Task: estimate the DFT-PBEsol result for the band of the O-H stretch of weakly hydrogen-bonded OH bonded to Si (the lower in wavenumber of 2 such; one mode per cell) at the reacting site before the step Hf-O-H* + TiCl4 → Hf-O-TiCl3* + HCl (earlier: HfCl4 binds at O-H and loses Cl as HCl, then H2O replaces the grafted group's Cl with OH, releasing HCl (three times)) on α-cristobalite SiO2(101) with a single-silanol density of 4.9 nm⁻² (computational cell 1.6 nm² in area) (remark: such values missed their lab check in r2SCAN+rVV10).
Answer: harmonic vibrational wavenumber ν̃ 3479 1/cm

Task: estimate the rev-vdW-DF2//r²SCAN+rVV10 result for CO adsorbed on amorphous Si3N4 with 4.3 F and 4.3 NH per nm² (coverage 0.86 per nm², intact) (remark: not checked against measurements; one small patch, and a learned potential made the glass; the surface is metastable, as it has a lower form; at best metastable, as a reacted form is lower in r2SCAN+rVV10).
Answer: energy of adsorption, negative when adsorption is favorable -0.23 eV

Q: What does HSE06 on r²SCAN geometries give for a Zn atom (neighbours O at 1.96, 2.00, 2.06 and 2.14 Å; H at 1.67 Å; nearest metal In at 3.00 Å; 1.67 Å from the defect) at interstitial H (charge -1; as H on metal; nearest metals Zn at 1.7 Å, In at 1.9 Å, In at 2.7 Å, In at 3.1 Å and In at 3.2 Å) in amorphous In-Zn oxide (In:Zn = 2:1) (remark: such values missed their lab check; a learned potential made the glass; usually not the lowest form at this charge; the sign means little, as η is near 1)?
A: The QCC C_Q for Zn-67 is 9.8 MHz and the EFG asymmetry parameter η is 0.96.

Q: What does DFT-r2SCAN give for a Ga atom (bonded to 5 O; to 4 O without the defect; 3.87 Å from the defect) at interstitial H (charge -1; as H on metal; nearest metals Zn at 1.6 Å, In at 2.0 Å, Zn at 2.4 Å, Zn at 2.6 Å and Zn at 3.2 Å) in non-crystalline In–Ga–Zn oxide with [In]:[Ga]:[Zn] = 5:1:6 (remark: such values missed their lab check; a learned potential made the glass; usually not the lowest form at this charge; includes a lasting rearrangement of the glass)?
A: The C_Q(⁷¹Ga) is -15.7 MHz and the EFG asymmetry parameter η is 0.15.